First-principles data

[DFT-r2SCAN] Y3Au3Sb4(321) slab [I-43d] (remark: may be polar): surface energy per unit area = 0.97 J m-2
[r2SCAN+rVV10] orthorhombic molybdenum hexafluoride(110) slab: surface energy per unit area = 0.14 J m-2
[r2SCAN+rVV10] Ag2HgSiTe3Se(001) slab [Cm]: surface energy per unit area = 0.35 J m-2
[DFT-r2SCAN] PrAuCd(11-21) slab [P-62m]: surface energy per unit area = 0.95 J m-2
[DFT-r2SCAN] MoNiB2(113) slab [Pnma], no spin: surface energy per unit area = 2.70 J m-2
[r2SCAN+rVV10] Cd2SnSiAs4 [I-4], (114) surface: surface energy per unit area = 0.80 J m-2
[DFT-r2SCAN] double perovskite Ca2AlTaO6(010) slab: surface energy per unit area = 1.56 J m-2
[DFT-r2SCAN] TaNbCu2Al2(011) slab [Amm2]: surface energy per unit area = 2.47 J m-2
[r2SCAN+rVV10] Hg4SeS3(11-20) slab [P3_221]: surface energy per unit area = 0.36 J m-2
[DFT-r2SCAN] ScPd4Al3(0001) slab [R-3m]: surface energy per unit area = 1.52 J m-2
[DFT-r2SCAN] Zr2PTe(01-18) slab [R3m]: surface energy per unit area = 0.87 J m-2
[DFT-r2SCAN] β-zirconium monosilicide(001) slab [Cmcm]: surface energy per unit area = 1.86 J m-2